{"compound": "monoclinic HfO2", "space_group": "P21/c", "system": "complex formed by the H interstitial and the N interstitial (H_i–N_i), net spin 0 μB at charge 0 and 1 μB at charge -1", "method": "DD-r2SCAN", "remark": "a lower electronic state was found; one charge is never the lowest (negative U); such values missed their lab check", "structural relaxation energy of the q = 0 state from the atomic positions of the q = -1 state [eV]": 3.03, "S_HR in charge state 0, from the geometry of charge state -1": 52, "effective vibrational energy ħΩ of the charge 0 state along the 0/-1 configuration coordinate [meV]": 57, "effective vibrational energy ħΩ of the charge -1 state along the 0/-1 configuration coordinate [meV]": 38}